[r2SCAN+SOC] BaMg₂AuAg (No. 42): calculated band gap = 0.0 eV